DFT results

Calculations on Y₇IrV₈O₃₂ [I4̄] with r2SCANh (remark: the magnetic order is undecided) yield a net magnetic moment μ of 0.08 μB/atom. With HSE06, we obtain for Cd₂SeS [Pna2₁] a formation energy per atom of -0.77 eV per atom. With r²SCAN, we obtain for a (001)-oriented surface of Tb₂Ir₂In [C2/c] a vacuum work function of 3.40 eV. With r2SCAN+rVV10, we obtain for AgCuMgSnTe₄ [I4̄] a net magnetic moment μ of 0.00 μB/atom. Calculations on Ra₃Y(BO₃)₃ [R3̄] with r²SCAN yield a B0 of 75 GPa. Calculations on Co4Ga13 [C2/m] with r²SCAN yield a shear modulus G of 43 GPa and an elastic modulus (E) of 114 GPa. With r2SCANh, we obtain for Al35SiAs18P18 [Pm] a calculated band gap of 0.00 eV. With r²SCAN, we obtain for a (101̄3)-oriented surface of MoNiP₂ [P6₃/mmc] (remark: on (10−13), next to Mo) a kinetic barrier to dissociation of surface-bound H₂ with the r2SCAN meta-GGA of 0.19 eV, an energy of dissociatively adsorbed H₂ with adjacent fragments, using the r²SCAN functional of -0.94 eV and a H₂ dissociation TS energy (r2SCAN) of -0.11 eV. With r²SCAN, we obtain for a (001)-oriented surface of Tc₄Fe₃Ga₂ [P1̄] a surface energy of 2.29 J m⁻². Calculations on Y₂MgNi₂ [Cmmm] with r²SCAN yield a volume of 20.9 Å³/atom. Calculations on a (111)-oriented surface of YHf₃O [Pm3̄m] with r²SCAN yield a vacuum work function of 3.87 eV. With r²SCAN, we obtain for interstitial Br in Ti8GaC4 [I4/m] a relaxation volume Ω_rel of an interstitial bromine atom of 24.7 Å3 and a total magnetic moment of the cell with one extra Br atom relative to the pristine cell of 0.00 Bohr magnetons. Calculations on chalcopyrite AgGaTe₂ with r2SCAN+rVV10 yield a ρ of 5.96 g cm⁻³, an energy relative to the most stable decomposition products of -25 meV per atom and an atomisation energy per atom of 3.10 eV per atom. Experiment gives it a density of 6.05 g/cm³ (chalcopyrite, X-ray) and a cohesive energy of 2.81 eV per atom (heat of atomization). With r²SCAN, we obtain for a (110)-oriented surface of Ca₂ZrO₄ [P4₁22] a r2SCAN molecular adsorption energy of H₂ of -0.13 eV. With r²SCAN, we obtain for Ba3Sr3Sb2N2 [R-3m] a net magnetic moment μ of 0.00 μB/atom. Calculations on 15R-ZnS with HSE06 yield a calculated minimum vertical gap between the valence and conduction bands of 3.48 eV. As measured, ZnS (zincblende, F-43m) has a band gap of 3.8 eV (direct). Calculations on Co₄Si [P1̄] with r²SCAN yield a formation energy per atom of -0.12 eV per atom. Calculations on a (1̄11)-oriented surface of Ba₃SrSb₂O₉ [P1̄] with r²SCAN (remark: perhaps lowered by a distortion) yield a surface energy of 1.07 J m⁻². Calculations on MgGa₂SiN₄ [I4̄2m] with r²SCAN yield a wavenumber of the strongest IR band of 621 cm⁻¹, a maximum IR mode intensity of 2469 km/mol per formula unit, a total IR intensity per unit volume of 88.94 km/mol per Å³, a strength of the most intense infrared absorption line normalised to the summed strength of all lines of 32 % and an ω_max(Γ) without LO-TO splitting of 808 cm⁻¹. With RPBE, we obtain for the (100) surface of Ge3P4 [P-43m] a RPBE adsorption energy of C of 4.18 eV. With LDA, we obtain for a (100)-oriented surface of Ni₃CdN [Pm3̄m] (spin polarisation off) a surface energy of 1.68 J m⁻². With r²SCAN, we obtain for a (130)-oriented surface of ScRhZn [Cmcm] a vacuum work function of 3.84 eV. Calculations on Ca₂NI [P6₃/mmc] with HSE06 yield a net magnetic moment μ of 0.00 μB/atom. Calculations on a (011̄)-oriented surface of Sr₂₄Hf₅MoO₃₆ [P3̄] with r²SCAN (remark: may be polar) yield a surface energy of 1.05 J m⁻².